{"compound": "Zr3Si3N8", "space_group": "C2", "method": "HSE06@PBE", "calculated VBM–CBM gap [eV]": 2.8}
{"compound": "TiBiFe2O6", "space_group": "R3", "system": "-2.25% uniaxial strain along [0001]", "method": "SevenNet-0 (machine-learned potential)", "remark": "not the ground state", "E_strained − E_unstrained [meV/atom]": 1.923, "uniaxial stress σ (positive in tension) [GPa]": -2.260}
{"compound": "Zn8S5Se3", "space_group": "P3m1", "system": "+2% biaxial strain in the (0001) plane", "method": "PBEsol", "strain component in the direction normal to (0001) [%]": -1.242}
{"compound": "HfZrTi2Se8", "space_group": "Pm", "method": "MACE-MPA-0 (machine-learned potential)", "remark": "without LO-TO splitting", "highest-frequency Γ mode without LO–TO splitting [cm-1]": 217}